Calculated properties

PET-OMAD-S (machine-learned potential) gives an arsenic atom occupying a germanium lattice site (next to 3 Ge and 1 Si) in Ge<sub>3</sub>Si [P2/m, monoclinic] (site fraction 1/24) a substitution energy of 0.31 eV.
PW91 predicts that an arsenic atom occupying a nitrogen lattice site (site 4 of 6) in In<sub>5</sub>AlN<sub>6</sub> [P3m1, trigonal] (site fraction 1/24) (remark: doubtful: it includes the strain energy of another functional's geometry) has a substitution energy of 1.67 eV.
MACE-MPA-0 (machine-learned potential) gives a carbon atom occupying a nitrogen lattice site (next to 3 In and 3 Sc) in YScIn<sub>2</sub>N<sub>4</sub> [R-3m, rhombohedral] (site fraction 1/16) a substitution energy of 2.28 eV.
PET-MAD-S 1.6 (machine-learned potential) predicts that a sulfur atom occupying a tellurium lattice site in WTiSe<sub>2</sub>Te<sub>2</sub> [P-6m2, hexagonal] (site fraction 1/8) (remark: doubtful: it includes the strain energy of another functional's geometry) has a substitution energy of -1.12 eV.
MACE-MPA-0 (machine-learned potential) gives a tungsten atom occupying a molybdenum lattice site in NbMoN<sub>2</sub> [P-6m2, hexagonal] (site fraction 1/9) a substitution energy of 0.00 eV.
MACE-MPA-0 (machine-learned potential) predicts that a bromine atom occupying a selenium lattice site in HfTiSe<sub>2</sub>Te<sub>2</sub> [P2/m, monoclinic] (site fraction 1/8) (remark: doubtful: it includes the strain energy of another functional's geometry) has a substitution energy of -0.30 eV.
PBE gives an aluminum atom occupying a lead lattice site in CaPbTi<sub>2</sub>O<sub>6</sub> [P4mm, tetragonal] (site fraction 1/4) a substitution energy of -1.17 eV.
PBE gives a nitrogen atom occupying a boron lattice site in CrB-type NbB (site fraction 1/14) (remark: doubtful: it includes the strain energy of another functional's geometry) a substitution energy of 1.76 eV.